Relaxed structures from a DFT study of interstitial H near the interface of SiO2 on Ge(001)

They can include metastable forms and reference structures, such as a clean host or a free molecule. Learned potentials proposed many of the starting structures, and made any amorphous part.

A periodic cell (Ge96H5O71Si30, charge -1), relaxed in HSE06:
202
Lattice="11.3532 0 0 0 11.3532 0 -0.0758 -0.4005 28.642" pbc="T T T"
O 11.224 5.696 0.443
O 5.435 11.307 0.401
Ge 6.946 6.987 0.799
Ge 10.055 10.467 0.781
Ge 10.169 4.386 0.963
Ge 6.581 1.112 1.1
Ge 1.829 1.85 1.094
Ge 3.499 3.695 1.071
Ge 4.342 10.111 1.102
Ge 0.935 6.889 1.199
Ge 8.317 5.5 2.2
Ge 10.931 8.617 2.235
Ge 5.551 8.379 2.305
Ge 8.298 11.197 2.287
Ge 5.33 2.742 2.387
Ge 11.262 2.716 2.36
Ge 2.569 5.523 2.403
Ge 2.668 11.309 2.403
Ge 9.702 1.311 3.686
Ge 6.895 4.132 3.681
Ge 4.081 6.963 3.698
Ge 9.704 7.006 3.665
Ge 1.175 9.816 3.684
Ge 6.938 9.803 3.775
Ge 4.075 1.286 3.892
Ge 1.208 4.142 3.883
Ge 8.336 2.747 5.126
Ge 5.52 5.571 5.124
Ge 2.646 8.414 5.094
Ge 11.16 11.265 5.113
Ge 11.109 5.608 5.16
Ge 8.338 8.371 5.166
Ge 5.51 11.194 5.216
Ge 2.654 2.721 5.253
Ge 9.779 9.812 6.549
Ge 1.212 1.289 6.592
Ge 6.95 1.302 6.567
Ge 4.119 4.154 6.583
Ge 9.727 4.17 6.573
Ge 1.242 6.996 6.55
Ge 6.919 6.973 6.576
Ge 4.051 9.789 6.579
Ge 5.534 2.719 7.99
Ge 11.169 2.744 7.964
Ge 2.678 5.572 7.967
Ge 8.332 5.568 8.004
Ge 5.497 8.384 7.969
Ge 11.198 8.413 7.99
Ge 2.644 11.222 7.985
Ge 8.368 11.228 7.969
Ge 4.1 1.278 9.381
Ge 9.788 1.307 9.37
Ge 1.27 4.132 9.385
Ge 6.952 4.13 9.422
Ge 4.11 6.968 9.394
Ge 9.777 6.977 9.409
Ge 1.255 9.821 9.429
Ge 6.926 9.806 9.37
Ge 5.521 -0.14 10.802
Ge 11.197 -0.075 10.811
Ge 2.697 2.697 10.801
Ge 8.385 2.691 10.801
Ge 11.22 5.55 10.808
Ge 5.529 5.552 10.815
Ge 2.717 8.401 10.792
Ge 8.346 8.413 10.802
Ge 6.975 1.256 12.202
Ge 4.143 4.094 12.21
Ge 9.829 4.078 12.212
Ge 1.321 6.981 12.184
Ge 6.939 6.987 12.234
Ge 4.116 9.8 12.248
Ge 9.748 9.878 12.19
Ge 1.292 1.295 12.261
Ge 11.247 8.49 13.483
Ge 5.596 2.668 13.611
Ge 2.737 5.527 13.586
Ge 8.395 5.52 13.553
Ge 2.689 -0.158 13.684
Ge 8.336 -0.129 13.703
Ge 11.238 2.69 13.705
Ge 5.512 8.387 13.695
Ge 9.907 6.971 14.792
Ge 4.155 1.267 15.037
Ge 7.036 4.092 15.005
Ge 9.801 1.258 15.136
Ge 1.295 4.2 15.07
Ge 4.085 6.949 15.084
Ge 1.277 9.752 15.098
Ge 6.929 9.768 15.155
Ge 0.358 6.171 16.208
Ge 8.666 8.417 16.238
Ge 3.014 2.991 16.293
Ge 5.432 5.322 16.341
Ge 2.194 7.859 16.331
Ge 8.786 3.077 16.379
Ge 5.545 -0.077 16.535
H 9.873 4.151 16.489
Ge 10.94 10.887 16.492
O 4.199 4.176 16.856
O 9.843 9.56 16.85
O 6.67 1.009 17.366
O 8.312 7.45 17.671
O 6.293 5.717 17.849
O 10.931 6.038 17.804
H 2.498 8.199 17.788
O 2.491 2.336 17.859
O 4.623 10.497 17.854
O 5.883 8.24 18.015
O 8.428 2.736 18.085
O 11.244 -0.03 18.185
Si 6.946 7.08 18.426
Si 7.136 1.929 18.613
O 1.4 4.542 18.75
Si 5.235 9.42 18.899
O 5.987 2.953 19.055
Si 2.341 3.299 19.142
Si 0.288 5.618 19.187
O 9.014 10.411 19.459
Si 10.607 10.717 19.548
O 3.703 3.962 19.666
O 4.112 8.742 19.822
O 6.395 10.057 19.802
O 7.469 1.073 19.931
O 0.981 6.921 19.858
O 11.284 9.312 19.949
O 7.241 7.061 20.035
Si 5.183 3.716 20.2
O 10.588 4.938 20.183
Si 7.695 10.869 20.261
O 1.751 2.43 20.366
O 5.751 5.147 20.6
O 10.882 0.447 20.71
Si 0.693 8.204 20.801
O 9.612 2.696 21.221
Si 6.998 5.94 21.194
O 8.258 4.952 21.29
Si 3.606 8.348 21.3
Si 9.717 4.303 21.368
O 2.071 8.856 21.368
O 3.528 6.738 21.524
O 5.151 2.901 21.597
O 7.882 10.66 21.841
Si 10.505 1.499 21.86
Si 1.717 2.912 21.912
O 1.806 4.554 21.861
O 11.225 7.65 22.089
O 4.626 9.064 22.336
O 0.436 2.193 22.54
Si 2.798 5.681 22.518
O 6.65 6.482 22.69
O 2.939 2.417 22.826
O 10.438 4.59 22.79
O 9.765 0.701 23.046
Si 4.326 3.23 22.952
Si 8.303 0.063 23.208
O 3.981 4.8 23.199
O 7.298 1.288 23.506
O 1.886 6.568 23.516
O 5.011 0.089 23.578
Si 0.477 7.391 23.578
Si 4.68 9.872 23.746
O 5.175 2.673 24.177
Si 10.015 5.137 24.244
O 8.426 5.301 24.156
Si 7.22 6.348 24.218
O 0.702 8.853 24.211
Si 5.893 1.238 24.288
O 3.19 9.75 24.267
O 8.217 10.344 24.397
O 10.793 6.534 24.464
O 7.829 7.767 24.658
O 5.784 9.303 24.781
Si 1.886 9.464 25.118
Si 7.362 9.22 25.179
O 6.23 5.777 25.385
O 10.284 4.134 25.489
O 1.46 10.858 25.8
O 6.128 1.016 25.874
O 8.318 2.452 26.145
O 2.238 8.323 26.2
Si 9.226 3.703 26.645
Si 6.879 2.093 26.829
Si 6.584 5.036 26.808
O 7.668 9.361 26.757
O 6.042 3.5 26.861
H 9.836 8.103 26.897
O 10.586 0.054 26.977
O 8.211 4.94 26.969
Si 0.808 -0.223 27.259
H 10.215 0.868 27.329
Si 2.167 8.516 27.794
Si 8.801 8.705 27.779
O 1.482 1.025 28.019
O 9.923 3.206 28.009
O 5.979 5.835 28.08
O 1.1 9.734 28.08
O 7.149 1.513 28.293
H 3.815 3.638 28.279
O 3.63 8.958 28.289
O 1.712 7.13 28.434
O 8.099 7.503 28.608

A periodic cell (Ge96H5O71Si30, charge -1), relaxed in HSE06:
202
Lattice="11.3532 0 0 0 11.3532 0 -0.0758 -0.4005 28.642" pbc="T T T"
O 8.311 7.967 0.138
O 0.045 5.703 0.431
O 5.675 11.268 0.455
Ge 7.035 6.959 0.837
Ge 10.293 4.428 0.926
Ge 2.046 1.853 1.13
Ge 3.625 3.751 1.134
Ge 4.509 10.103 1.088
Ge 6.572 1.263 1.187
Ge 1.054 6.901 1.282
Ge 10.965 8.704 2.11
Ge 8.454 0.015 2.151
Ge 8.461 5.496 2.223
Ge 0.083 2.754 2.298
Ge 5.662 8.358 2.321
Ge 2.829 11.281 2.439
Ge 5.351 2.786 2.547
Ge 2.668 5.527 2.479
Ge 9.941 1.306 3.631
Ge 9.918 7.009 3.637
Ge 1.303 9.726 3.641
Ge 7.172 9.791 3.646
Ge 7.049 4.117 3.706
Ge 4.225 6.938 3.739
Ge 1.351 4.097 3.92
Ge 4.185 1.23 3.982
Ge 8.495 2.688 5.094
Ge 2.785 8.393 5.104
Ge 8.512 8.351 5.119
Ge 11.332 11.209 5.088
Ge 5.671 5.547 5.15
Ge 11.236 5.568 5.165
Ge 5.726 11.147 5.174
Ge 2.762 2.67 5.314
Ge 1.364 6.973 6.549
Ge 9.903 9.802 6.533
Ge 1.309 1.251 6.623
Ge 7.096 1.274 6.561
Ge 4.239 4.136 6.594
Ge 9.853 4.132 6.567
Ge 7.056 6.985 6.559
Ge 4.216 9.765 6.554
Ge 5.652 2.689 7.981
Ge 11.268 2.715 7.987
Ge 8.447 5.548 7.984
Ge 2.785 5.55 7.976
Ge 5.619 8.359 7.975
Ge 11.309 8.391 7.979
Ge 2.784 11.191 7.972
Ge 8.491 11.202 7.976
Ge 4.207 1.259 9.383
Ge 9.883 1.288 9.39
Ge 1.37 4.114 9.395
Ge 7.053 4.117 9.408
Ge 4.21 6.951 9.397
Ge 9.88 6.958 9.403
Ge 1.367 9.8 9.415
Ge 7.033 9.784 9.376
Ge 11.297 -0.101 10.81
Ge 2.783 2.667 10.807
Ge 8.467 2.677 10.805
Ge 5.616 5.521 10.81
Ge 11.307 5.532 10.815
Ge 2.803 8.38 10.795
Ge 8.441 8.386 10.81
Ge 5.613 11.185 10.805
Ge 7.052 1.238 12.201
Ge 4.217 4.075 12.211
Ge 9.9 4.068 12.219
Ge 1.389 6.979 12.192
Ge 7.012 6.962 12.23
Ge 9.831 9.867 12.197
Ge 1.364 1.274 12.274
Ge 4.186 9.787 12.255
Ge 11.313 8.486 13.51
Ge 5.652 2.629 13.607
Ge 2.798 5.513 13.577
Ge 8.451 5.497 13.564
Ge 2.748 -0.179 13.704
Ge 8.409 -0.135 13.713
Ge 11.291 2.671 13.715
Ge 5.571 8.356 13.685
Ge 9.939 6.973 14.801
Ge 7.072 4.055 14.995
Ge 4.199 1.257 15.056
Ge 1.341 4.198 15.056
Ge 4.127 6.934 15.084
Ge 1.328 9.753 15.147
Ge 6.967 9.755 15.133
Ge 9.848 1.264 15.174
Ge 0.385 6.159 16.201
Ge 8.701 8.44 16.244
Ge 3.041 2.993 16.297
Ge 5.458 5.286 16.312
Ge 8.783 3.06 16.43
Ge 2.235 7.832 16.351
Ge 5.552 -0.14 16.537
H 9.859 4.136 16.589
Ge 10.986 10.907 16.55
O 4.206 4.185 16.905
O 9.888 9.571 16.852
O 6.707 0.908 17.37
O 6.428 5.697 17.744
O 8.297 7.582 17.723
O 2.404 2.308 17.815
O 10.885 6.032 17.765
H 2.541 8.133 17.816
O 4.615 10.447 17.858
O 8.355 2.714 18.123
O 5.775 8.147 18.102
O 11.209 -0.025 18.268
Si 6.949 7.07 18.415
Si 7.064 1.88 18.61
O 1.325 4.527 18.72
Si 5.174 9.38 18.946
O 5.837 2.855 18.963
Si 2.19 3.231 19.114
Si 0.171 5.559 19.164
O 8.918 10.471 19.47
Si 10.521 10.681 19.588
O 3.553 3.789 19.737
O 6.343 10.004 19.849
O 0.815 6.833 19.923
O 4.029 8.798 19.908
O 11.093 9.208 19.904
O 7.326 1.074 19.976
O 7.262 6.976 20.016
Si 5.087 3.646 20.129
O 10.433 4.825 20.083
O 1.484 2.403 20.308
O 5.623 5.131 20.345
Si 7.603 10.877 20.302
O 10.829 0.293 20.847
Si 0.513 8.151 20.806
Si 6.881 5.799 21.068
O 9.562 2.571 21.205
O 8.089 4.743 21.192
Si 9.587 4.184 21.288
Si 3.417 8.358 21.331
O 1.88 8.845 21.325
O 3.375 6.737 21.494
O 5.203 2.955 21.588
O 1.659 4.516 21.838
Si 10.437 1.412 21.933
Si 1.593 2.873 21.858
O 7.794 10.68 21.886
O 11.076 7.662 22.137
Si 2.66 5.651 22.473
O 4.259 9.088 22.5
O 0.371 2.133 22.589
O 2.907 2.369 22.626
O 6.44 6.263 22.556
O 10.296 4.554 22.697
Si 4.254 3.222 22.874
O 9.641 0.696 23.145
O 3.854 4.776 23.132
Si 8.159 0.081 23.27
O 1.765 6.53 23.494
O 7.15 1.302 23.56
Si 0.358 7.345 23.601
O 4.865 0.092 23.675
Si 4.395 9.917 23.885
Si 7.091 6.326 24.043
O 8.301 5.287 24.072
O 5.013 2.681 24.162
Si 9.884 5.073 24.165
O 7.654 7.826 24.179
O 0.601 8.758 24.326
Si 5.744 1.263 24.351
O 10.673 6.452 24.446
O 7.991 10.374 24.477
O 2.947 9.982 24.555
O 5.545 9.244 24.804
Si 7.144 9.104 25.013
O 6.181 5.945 25.339
Si 1.664 9.423 25.336
O 10.15 4.044 25.383
O 5.966 1.119 25.949
O 0.94 10.621 26.147
O 8.182 2.478 26.225
O 2.176 8.273 26.343
Si 9.153 3.713 26.626
O 7.465 8.849 26.567
O 5.924 3.682 26.721
Si 6.558 5.173 26.738
H 9.806 7.832 26.786
Si 6.698 2.25 26.86
O 8.182 5.011 26.88
Si 8.718 8.478 27.551
H 8.355 0.245 27.702
Si 0.88 10.939 27.743
Si 2.407 8.407 27.936
O 9.919 3.319 27.973
O 1.828 0.849 28.087
O 6.053 5.973 28.05
O 3.901 8.934 28.225
O 10.791 -0.055 28.321
O 6.804 1.885 28.405
H 4.041 3.655 28.367
O 1.385 9.568 28.481
Ge 9.176 10.582 28.493
O 2.1 7.005 28.625

A periodic cell (Ge192H9O142Si60, charge +1), relaxed in HSE06:
403
Lattice="11.3532 11.3532 0 -11.3532 11.3532 0 -0.0758 -0.4005 28.642" pbc="T T T"
O -3.276 7.929 0.034
O -0.022 17.02 0.345
O -0.065 5.733 0.386
O -5.715 11.191 0.366
O 5.606 11.237 0.365
Ge 9.83 10.111 0.625
Ge -1.604 9.991 0.715
Ge -4.45 6.863 0.822
Ge -4.408 18.22 0.788
Ge -1.087 4.38 0.888
Ge -1.081 15.721 0.89
Ge 3.637 3.683 1.017
Ge -6.86 10.035 1.047
Ge 4.485 10.066 1.045
Ge -4.677 12.453 1.026
Ge 6.688 12.466 1.033
Ge 1.12 6.788 1.148
Ge -9.368 13.193 1.083
Ge 2.003 13.231 1.126
Ge 3.663 15.062 1.05
Ge 1.121 18.134 1.111
Ge -0.192 19.923 2.139
Ge -2.934 5.46 2.158
Ge -0.167 8.559 2.223
Ge -2.919 16.826 2.158
Ge 0.047 2.731 2.293
Ge -5.732 8.325 2.334
Ge 5.64 8.335 2.29
Ge -2.943 11.282 2.302
Ge 8.434 11.266 2.259
Ge -5.899 14.086 2.342
Ge 0.052 14.102 2.333
Ge 2.718 5.461 2.409
Ge -8.517 11.287 2.358
Ge 2.839 11.304 2.376
Ge 5.465 14.082 2.366
Ge 2.705 16.831 2.418
Ge -1.575 7.012 3.604
Ge 9.88 12.679 3.65
Ge -4.335 15.466 3.643
Ge -1.543 18.381 3.579
Ge 1.314 21.187 3.635
Ge 4.183 6.945 3.696
Ge -4.281 9.753 3.734
Ge 7.082 9.772 3.7
Ge 1.328 9.866 3.676
Ge -1.461 12.68 3.679
Ge 7.014 15.469 3.667
Ge 4.166 18.295 3.732
Ge 1.316 4.12 3.865
Ge -7.141 12.624 3.858
Ge 4.213 12.637 3.88
Ge 1.328 15.49 3.894
Ge -0.138 5.618 5.111
Ge 2.741 8.392 5.083
Ge 11.283 11.246 5.093
Ge -0.07 11.253 5.132
Ge -2.918 14.074 5.098
Ge 8.446 14.069 5.095
Ge -5.728 16.891 5.105
Ge 5.62 16.891 5.124
Ge -0.147 16.985 5.116
Ge -2.891 19.716 5.131
Ge 2.721 19.754 5.088
Ge -2.891 8.361 5.162
Ge -5.701 11.186 5.176
Ge 5.659 11.178 5.168
Ge -8.585 14.05 5.227
Ge 2.768 14.054 5.25
Ge -1.526 4.168 6.526
Ge 1.324 6.991 6.537
Ge 7.025 6.958 6.536
Ge -7.191 9.784 6.534
Ge -1.47 9.802 6.549
Ge 4.171 9.784 6.533
Ge -1.527 15.525 6.526
Ge 1.319 18.348 6.546
Ge -1.471 21.158 6.525
Ge 1.325 1.277 6.574
Ge -4.336 6.955 6.556
Ge -4.294 12.637 6.557
Ge 1.328 12.639 6.6
Ge 7.061 12.635 6.551
Ge -7.14 15.489 6.567
Ge 4.215 15.49 6.587
Ge -0.089 2.741 7.936
Ge -5.769 8.371 7.949
Ge 5.591 8.364 7.942
Ge -0.096 14.102 7.947
Ge -2.924 5.549 7.988
Ge 2.764 5.558 7.95
Ge -0.065 8.398 7.996
Ge -8.599 11.209 7.969
Ge -2.892 11.216 7.971
Ge 2.76 11.203 7.975
Ge 8.465 11.212 7.96
Ge -5.729 14.056 7.979
Ge 5.629 14.05 7.984
Ge -2.929 16.906 7.983
Ge 2.759 16.916 7.958
Ge -0.076 19.759 7.99
Ge 1.35 4.126 9.373
Ge -1.499 6.967 9.406
Ge 4.186 6.962 9.375
Ge -4.35 9.794 9.358
Ge 1.347 9.815 9.419
Ge 7.007 9.792 9.351
Ge -7.169 12.625 9.378
Ge 4.188 12.622 9.383
Ge -1.485 12.665 9.358
Ge 9.87 12.663 9.35
Ge -4.324 15.479 9.406
Ge 1.348 15.484 9.379
Ge 7.033 15.475 9.41
Ge -1.503 18.324 9.401
Ge 4.183 18.318 9.381
Ge 1.342 21.172 9.413
Ge -0.084 -0.077 10.799
Ge 2.764 2.687 10.8
Ge -0.058 5.54 10.807
Ge 5.594 5.541 10.806
Ge -8.57 8.393 10.792
Ge -2.943 8.4 10.804
Ge 2.788 8.387 10.794
Ge 8.408 8.399 10.803
Ge -5.757 11.199 10.8
Ge 5.601 11.193 10.8
Ge -0.083 11.275 10.801
Ge -2.899 14.042 10.798
Ge 2.763 14.04 10.8
Ge 8.46 14.037 10.798
Ge -0.063 16.898 10.807
Ge 5.596 16.894 10.805
Ge -1.46 4.077 12.213
Ge 4.199 4.09 12.209
Ge -4.364 6.98 12.235
Ge 1.377 6.979 12.192
Ge 6.988 6.98 12.234
Ge -7.176 9.796 12.246
Ge 4.18 9.793 12.247
Ge -1.547 9.882 12.183
Ge 9.807 9.88 12.18
Ge -4.317 12.605 12.193
Ge 7.042 12.599 12.192
Ge -1.463 15.434 12.21
Ge 4.2 15.443 12.206
Ge 1.374 18.336 12.189
Ge 1.345 1.292 12.261
Ge 1.344 12.646 12.262
Ge -0.068 8.486 13.495
Ge -0.069 19.839 13.496
Ge -2.916 5.504 13.556
Ge 2.791 5.525 13.593
Ge -5.719 13.995 13.611
Ge 5.638 13.992 13.604
Ge -2.917 16.858 13.555
Ge 2.79 16.881 13.586
Ge -0.071 2.683 13.718
Ge -5.792 8.382 13.703
Ge 5.562 8.379 13.705
Ge -8.616 11.189 13.683
Ge -2.961 11.232 13.707
Ge 2.74 11.189 13.681
Ge 8.396 11.226 13.708
Ge -0.075 14.04 13.715
Ge -1.438 6.978 14.805
Ge -1.437 18.328 14.804
Ge -4.282 4.061 14.991
Ge -7.181 12.62 15.048
Ge 4.176 12.621 15.043
Ge -4.283 15.42 14.993
Ge 1.326 4.21 15.07
Ge 4.127 6.946 15.102
Ge -4.389 9.787 15.146
Ge 1.328 9.752 15.103
Ge 6.969 9.779 15.147
Ge 1.325 15.567 15.062
Ge 4.127 18.299 15.096
Ge 1.328 21.101 15.105
Ge -1.51 1.262 15.159
Ge -1.516 12.624 15.158
Ge 0.366 6.174 16.207
Ge 0.366 17.525 16.209
Ge 3.035 3.002 16.314
Ge 5.478 5.302 16.339
Ge 2.225 7.852 16.346
Ge -2.661 8.455 16.261
Ge 3.035 14.359 16.303
Ge 5.476 16.654 16.331
Ge 2.227 19.202 16.346
Ge -2.661 19.796 16.267
Ge -2.561 3.062 16.415
Ge -2.569 14.422 16.421
H -1.474 4.133 16.55
Ge -0.353 10.906 16.505
Ge 11 10.894 16.512
Ge -5.819 11.249 16.543
Ge 5.54 11.248 16.535
H -1.479 15.489 16.561
O -1.44 9.567 16.834
O -1.441 20.909 16.841
O 4.23 4.177 16.875
O 4.222 15.538 16.877
O -4.724 12.356 17.375
O 6.635 12.354 17.365
O -3.093 7.628 17.745
O -3.082 18.956 17.749
O -4.921 5.692 17.779
O -0.486 6.033 17.766
H 2.522 8.188 17.805
O -6.748 10.444 17.84
O 4.61 10.439 17.829
O 2.433 13.693 17.836
O -4.929 17.036 17.797
O -0.485 17.385 17.768
H 2.526 19.538 17.805
O 2.45 2.337 17.855
O -2.975 2.721 18.107
O -5.643 8.108 18.13
O 5.734 8.11 18.123
O -2.996 14.091 18.112
O -0.061 -0.033 18.21
O -0.068 11.346 18.203
Si -4.425 7.08 18.449
Si 6.937 7.069 18.459
Si -4.305 13.296 18.623
Si 7.057 13.296 18.611
O 1.246 4.476 18.766
O 1.281 15.865 18.753
Si -6.177 9.395 18.939
Si 5.181 9.391 18.928
O -5.478 14.311 19.026
O 5.896 14.332 18.994
Si 2.241 3.275 19.149
Si 2.232 14.627 19.134
Si 0.149 5.577 19.174
Si 0.163 16.941 19.175
O -2.382 10.56 19.359
O 8.959 10.573 19.355
Si -0.781 10.734 19.527
Si 10.561 10.735 19.536
O 3.585 3.986 19.653
O -4.938 10.011 19.745
O 3.587 15.285 19.67
O 6.404 10.013 19.753
O 0.839 6.865 19.877
O 4.059 8.871 19.948
O -0.238 9.256 19.874
O 0.83 18.236 19.88
O -0.276 20.612 19.924
O -4.086 7.012 20.049
O -7.289 8.893 19.978
O -4.027 12.452 19.963
O 7.308 12.457 19.959
O -0.961 4.922 20.126
Si 5.092 15.087 20.146
O -0.927 16.262 20.135
O -4.083 18.357 20.061
Si -3.699 10.899 20.214
Si 7.643 10.906 20.215
Si -6.28 15.091 20.163
O 1.689 2.401 20.39
O 1.632 13.762 20.359
O -5.711 16.538 20.508
O 5.62 16.554 20.475
O -0.49 0.398 20.755
Si 0.529 8.182 20.759
O -0.481 11.724 20.768
Si 0.517 19.537 20.786
O -1.794 2.639 21.229
Si -4.458 5.879 21.153
O -1.767 13.982 21.221
Si -4.434 17.222 21.172
Si -1.769 4.251 21.338
O -3.271 4.806 21.297
Si 3.427 8.392 21.344
O 1.887 8.867 21.315
Si -1.741 15.593 21.344
O -3.239 16.156 21.303
O 1.878 20.231 21.322
Si -7.937 8.402 21.363
O 3.401 6.772 21.498
O 3.393 18.132 21.495
O -6.292 14.314 21.584
O 5.13 14.315 21.569
O -3.474 10.638 21.785
O 7.871 10.646 21.784
Si -0.897 1.458 21.891
Si 1.643 2.906 21.93
O 1.705 4.552 21.861
Si -0.88 12.8 21.893
Si 1.646 14.252 21.904
O 1.709 15.897 21.853
O -0.277 7.68 22.08
O -0.261 19.009 22.113
Si 2.69 5.7 22.492
Si 2.7 17.042 22.483
O 0.37 2.182 22.575
O -4.858 6.396 22.646
O -7.149 9.092 22.597
O 4.24 9.09 22.556
O 0.394 13.511 22.58
O -1.035 4.621 22.738
O 6.53 6.371 22.674
O 2.908 13.779 22.776
O -1.013 15.942 22.754
O -8.479 13.801 22.853
Si -7.103 14.636 22.947
Si 4.278 14.622 22.909
O -1.662 12.027 23.083
O 9.695 12.017 23.077
O 3.884 4.849 23.192
Si -3.149 11.42 23.156
Si 8.21 11.41 23.163
O 3.903 16.184 23.156
O -4.158 12.658 23.385
O 7.213 12.653 23.41
O 1.777 6.6 23.486
Si 0.372 7.419 23.543
O 1.8 17.922 23.5
O -6.483 11.515 23.552
O 4.898 11.503 23.554
Si 0.398 18.744 23.574
Si -6.995 10.027 23.905
Si 4.399 10.007 23.875
O 5.13 14.08 24.146
Si -1.43 5.176 24.193
O -3.015 5.374 24.154
Si -4.291 6.331 24.168
O 0.613 8.875 24.199
Si -5.535 12.634 24.218
Si 5.829 12.634 24.229
O -6.219 14.089 24.162
Si -1.398 16.491 24.214
O -2.981 16.693 24.183
Si -4.257 17.652 24.197
O 0.644 20.189 24.238
O -0.661 6.574 24.444
O 7.999 10.349 24.36
O -3.36 10.377 24.37
O 2.944 10.167 24.544
O -0.625 17.882 24.472
O -3.821 7.818 24.55
O 7.553 7.785 24.589
O -8.437 10.203 24.591
O -5.852 9.416 24.891
O 5.518 9.383 24.872
Si 7.113 9.237 25.118
Si -4.257 9.258 25.106
Si 1.644 9.539 25.223
Si -9.707 9.512 25.289
O -1.122 4.174 25.427
O -5.219 5.74 25.38
O -1.09 15.476 25.445
O -5.182 17.039 25.404
O -5.23 12.348 25.789
O 6.107 12.378 25.808
O 0.859 10.699 26.073
O -3.009 13.759 26.069
O 8.299 13.829 26.07
O 2.14 8.385 26.236
O -10.546 10.581 26.178
O 2.235 19.693 26.236
Si -2.149 3.717 26.591
Si -2.118 15.009 26.602
H -1.71 19.282 26.617
H -1.76 7.82 26.655
O -3.839 9.294 26.685
O 7.505 9.304 26.697
Si -4.816 4.998 26.782
Si -4.437 13.372 26.754
Si 6.883 13.431 26.761
Si -4.784 16.296 26.806
O -3.186 4.944 26.943
O -5.296 14.753 26.88
O 6.015 14.816 26.856
O -3.154 16.221 26.972
Si -2.736 8.479 27.542
Si 8.65 8.513 27.541
Si 0.849 10.961 27.655
Si 2.34 8.427 27.826
Si -10.545 10.859 27.775
Si 2.438 19.705 27.827
O -1.416 3.258 27.945
O -1.4 14.502 27.965
O 5.958 5.717 28.096
O -5.407 5.789 28.075
O -9.694 12.202 28.058
O 1.61 12.298 28.062
H 3.908 3.643 28.221
O -7.414 8.772 28.222
O 3.82 8.908 28.2
H -1.193 11.934 28.157
O -4.074 12.735 28.184
O 7.205 12.839 28.212
H 3.909 14.991 28.241
O -0.707 11.109 28.303
O 1.968 6.998 28.416
O 1.309 9.598 28.401
O 2.033 18.265 28.392
O -9.886 9.516 28.455
O 10.742 11.017 28.524
O -3.308 18.771 28.541
